First-principles data

Q: What does HSE06 on r2SCAN+rVV10 geometries give for 5L MoSe2 (AbA BcB AbA BcB CaC) (stacking notation starts at the bottom, capitals mark anions) (remark: not checked against measurements)?
A: The conduction band minimum at 0.56 of the way along Γ–K relative to the top vacuum level is -3.976 eV, the wavefunction weight on layer 1 from the bottom at the conduction band edge Ec is 10 %, the wavefunction weight on layer 2 from the bottom at the conduction band edge Ec is 25 %, the wavefunction weight on layer 3 from the bottom at the conduction band edge Ec is 39 %, the wavefunction weight on layer 4 from the bottom at the conduction band edge Ec is 21 % and the wavefunction weight on layer 5 from the bottom at the conduction band edge Ec is 5 %.